First-principles data

monoclinic ZrO2 in P21/c, Y on Zr's site, charge +1, spin 1, about C1 symmetry, nucleus: O with 2 Zr at 2.12 to 2.14 Å, 1 O at 2.26 Å and 1 Y at 2.26 Å, 2.65 Å from the atom with the most spin | r²SCAN on HSE06 geometries (remark: a lower, rearranged state exists) | quadrupole coupling eQVzz/h of ¹⁷O -8.03 MHz | net spin on the atom (in its Voronoi cell) 0.448 electrons
baddeleyite-type hafnium oxide, Ba–Sn defect pair (Ba_Hf–Sn_Hf), charge -1, spin 1/2, about C1 symmetry, nucleus: O with 1 Sn at 1.99 Å, 1 O at 2.04 Å, 2 Hf at 2.08 to 2.85 Å and 1 Ba at 2.48 Å, 2.04 Å from the atom with the most spin | r²SCAN on HSE06 geometries | quadrupole coupling eQVzz/h of ¹⁷O 5.59 MHz | net spin on the atom (in its Voronoi cell) 0.417 electrons
α-alumina, Os substitutional on Al (Os_Al), charge +2, spin 3/2, about C3 symmetry, nucleus: O with 4 Al at 1.79 to 1.98 Å, 3.81 Å from the atom with the most spin, mean of 3 alike | r²SCAN on HSE06 geometries | quadrupole coupling eQVzz/h of ¹⁷O 2.15 MHz | net spin on the atom (in its Voronoi cell) 0.006 electrons
cubic Y2O3 in Ia-3, Fe on Y's site, charge -1, spin 2, on the Y site with 6 O at a mean 2.28 Å, about Ci symmetry, nucleus: O with 3 Y at 2.22 to 2.28 Å and 1 Fe at 2.30 Å, 2.3 Å from the atom with the most spin, mean of 4 alike | r²SCAN on HSE06 geometries | quadrupole coupling eQVzz/h of ¹⁷O -1.99 MHz | net spin on the atom (in its Voronoi cell) 0.039 electrons
HfSiO4 in I41/amd, Sb on Hf's site, charge 0, spin 1/2, about D2d symmetry, nucleus: O with 1 Si at 1.63 Å, 1 Sb at 2.15 Å and 1 Hf at 2.23 Å, 2.15 Å from the atom with the most spin, mean of 4 alike | DD-PBE0 on HSE06 geometries (remark: this charge is never the stable one; the sign means little, as η is near 1) | quadrupole coupling eQVzz/h of ¹⁷O 4.09 MHz